Formula  Space group  System  Theory  Result
monoclinic copper aluminum gallium oxide (Cu₂AlGaO₄)  P2/m, monoclinic  superlattice with a 1 + 1 repeat  SevenNet-l3i5 (machine-learned potential)  volume 10.8 A^3/atom
orthorhombic TaNbPt intermetallic  Fmmm, orthorhombic  -  r2SCAN meta-GGA  ΔE_f -0.46 eV/atom
TaNb3Ni4  I4mm  -  HSE06 hybrid DFT  electronic density of states near the Fermi level (within about 0.4 eV) 0.465 states/eV per atom
tetragonal FeCoNi₂ intermetallic  P4/mmm, tetragonal  -  GGA-PBEsol  net magnetic moment μ 1.38 μ_B/atom
orthorhombic Ir₂Co₃Ni₃ intermetallic  Pmm2, orthorhombic  superlattice with a 1 + 1 repeat  r2SCAN meta-GGA  electronic density of states near the Fermi level (within about 0.4 eV) 0.877 states/eV per atom; spin polarization around the Fermi energy -44.62 %; maximum local spin moment 2.051 μ_B
hexagonal cadmium telluride (CdTe)  P6₃/mmc, hexagonal  -  SG4  electronic density of states near the Fermi level (within about 0.4 eV) 0.283 states/eV per atom
V5Ru  Cmmm  -  r2SCAN meta-GGA  ΔE_f -0.26 eV/atom
tetragonal Cd₂HfAlPd₄ intermetallic  P4/mmm, tetragonal  superlattice with a 1 + 1 repeat  GGA-PBEsol  electronic density of states near the Fermi level (within about 0.4 eV) 0.449 states/eV per atom
CsRbBr2Cl4  P-3m1  3 + 3 superlattice  GGA-PBEsol  CBM effective mass 0.95 mₑ
WSTe  -  two-dimensional structure, bilayer, 180° twist, S on top of W  DFT-LDA  interlayer binding energy E_b of the two sheets 0.242 J/m2
hexagonal Fe₃Ru intermetallic  P6₃/mmc, hexagonal  -  GGA-PBEsol  electronic density of states near the Fermi level (within about 0.4 eV) 1.150 states/eV per atom
orthorhombic scandium gallium nitride (ScGaN₂)  Pmc2₁, orthorhombic  -  GGA-PBEsol  threshold energy for strong absorption (10 per micrometer) 3.618 eV; power reflection coefficient at 589 nm 22.20 %; RI at 589 nm 2.782; Im(ñ) at 589 nm 0.000; RI at 193 nm 2.093; Im(ñ) at 193 nm 1.935